With optB88-vdW, we obtain for KCo2Mg9 (P6/mmm) a volume of 23.6 Å3/atom.